Computed values

Within DFT-r2SCAN, Si (Fd-3m) (in shear on (111) along [-1-12], other stresses relaxed) is found to have an interatomic distance of the Si-Si neighbours stretched most by the load at 0% strain in shear of 2.356 Å, an interatomic distance of the Si-Si neighbours stretched most by the load at 1.4% strain in shear of 2.356 Å, an interatomic distance of the Si-Si neighbours stretched most by the load at 3.5% strain in shear of 2.357 Å, an interatomic distance of the Si-Si neighbours stretched most by the load at 7% strain in shear of 2.361 Å, an interatomic distance of the Si-Si neighbours stretched most by the load at 10.5% strain in shear of 2.368 Å and an interatomic distance of the Si-Si neighbours stretched most by the load at 14% strain in shear of 2.379 Å.